[PBE+D3(BJ)] hexagonal GaTe (space group P63/mmc), sheet, 1 layer: cleavage energy = 0.30 J/m^2
[DFT-PBE] CaGeSi (space group Cm), Zn substituting for Si (Zn(Si)), on 1 of 12 sublattice sites: lattice constant a = 6.847 Å, unit cell dimension b = 3.953 Å, unit cell dimension c = 5.717 Å, average distance from the dopant site to its 3 nearest neighbors = 2.517 Å, relative change in volume per atom = 0.890 %
[DFT-PBE] LuAlO3 (space group I4/mcm): static dielectric constant ε_0 = 48.2 [experimental value: LuAlO3 (orthorhombic, Pnma): static permittivity 12 (film, accumulation capacitance)]
[PBE+D3(BJ)] Ge5SiAsP5 (space group Cm), 2D sheet, 1 monolayer (remark: doubtful): ionization potential = 5.63 eV
[SCAN] InGaS2, sheet (remark: doubtful): electron affinity (EA) = 4.55 eV
[PBE+D4] γ-GaSe (space group R3m) (remark: doubtful: it includes the strain energy of another functional's geometry): formation energy = -0.54 eV atom⁻¹ [experimental value: GaSe (phase not stated): formation enthalpy -146.4 kJ/mol (298 K)]
[DFT-PBEsol] InGaAsSb (space group R3m), (11-20) slab, 8.8 Å thick layer (remark: doubtful: it includes the strain energy of another functional's geometry): surface formation energy = 0.55 J/m^2
[MACE-MPA-0 (machine-learned potential)] TaMo2 (space group Fmmm), (100) slab, 4.8 Å thick layer: surface formation energy = 3.29 J/m^2
[DFT-PBEsol] wurtzite AlAs, Sn substituting for Al (Sn(Al)), on 1 of 18 sublattice sites: lattice constant a = 4.042 Å, unit cell dimension c = 6.578 Å, average distance from the dopant site to its 4 nearest neighbors = 2.658 Å, relative change in volume per atom = 1.512 %
[WC] La2YLuO6 (space group P3m1), (11-20) slab, 5.7 Å thick layer: ionization potential = 3.71 eV
[DFT-PBEsol] MgCd2Zn2Te5 (space group Imm2): formation energy = -0.45 eV atom⁻¹
[WC] LiCdPtSn (space group F-43m), (110) slab, 9.2 Å thick layer (remark: doubtful: it includes the strain energy of another functional's geometry): surface formation energy = 0.83 J/m^2